Calculated properties

CsCuSe in P6_3/mmc by PBEsol -> extinction coefficient at 193 nm 1.515
LaRu12B6 in R-3m by r2SCAN+SOC -> density of states within about 0.4 eV of the Fermi level 0.711 states/eV per atom
Sc2HfZr3Al6 in C2, Imm2 order with 33% unlike pairs by HSE06 -> density of states within about 0.4 eV of the Fermi level 0.579 states/eV per atom
Ca2MgRu2 in Immm by PET-OMat-S (machine-learned potential) (remark: without LO-TO splitting) -> highest zone-center phonon frequency 321 cm⁻¹
USn in R-3m, +2.4% uniaxial strain along [0001], other dimensions held by r2SCAN (remark: doubtful; without LO-TO splitting) -> highest zone-center phonon frequency 133 cm⁻¹
Li2HSbS4 in P1 by PBEsol (remark: doubtful) -> mean electron effective mass 0.50 electron masses
CrRh6Au in P4/mmm by r2SCAN -> elastic constant C13 171.5 GPa, elastic constant C33 355.5 GPa, elastic constant C44 142.1 GPa, largest spin moment on one atom 2.536 μB, Poisson's ratio (Hill average) 0.278, longitudinal speed of sound in a polycrystal 5.580 km/s
Nb2Rh2AlSb in I-42d by PET-OMAD-S (machine-learned potential) -> formation energy -0.53 eV per atom
CoNiFeCu in Pmm2 by EAM (force field) -> volume 11.4 Å³ per atom
Pt2NiSn in P4/mmm by RPA@PBEsol (remark: doubtful: it includes the strain energy of another functional's geometry) -> formation energy -0.41 eV per atom
Al3P2As in P3m1 by GFN1-xTB (tight binding) -> lowest optical phonon at the zone centre (negative if imaginary) 60.50 cm⁻¹
TiNi3Ge2 in P6_3/mmc by SevenNet-0 (machine-learned potential) -> volume 12.9 Å³ per atom
Fe6In2SnSb in P-6m2, spins ferromagnetic by optB88-vdW -> density of states within about 0.4 eV of the Fermi level 0.945 states/eV per atom, spin polarisation near the Fermi level -50.47 %, largest spin moment on one atom 2.538 μB
Fe2AgMg3 in P4/mmm by PBEsol (remark: without LO-TO splitting) -> highest zone-center phonon frequency 285 cm⁻¹
Sc3CoIn2 in P4/mmm, at 15 GPa by MACE-MPA-0 (machine-learned potential) -> volume 17.6 Å³ per atom
CsNa2PSe4 in I-42m by AK13 -> calculated smallest direct gap 2.884 eV